r²SCAN+rVV10 gives a surface Al atom (bonded to 3 N, and to F of the adsorbate; 1.9 Å below the adsorbate-free surface's top heavy atom) beside reacted XeF2 (split into Xe (with no bond to the surface), F (with no bond to the surface) and F (on Al)) on AlN(0001) surface with 3/4 of the topmost Al atoms terminated by NH2 and the remaining 1/4 by NH3 (coverage 1.00 per nm²) (remark: the slab has an unscreened polarization field; other products may be lower) a shortest Al–N bond of 1.87 Å, a largest bond length d(Al–N) of 1.89 Å and a length of the Al-F bond to the adsorbed species of 1.71 Å.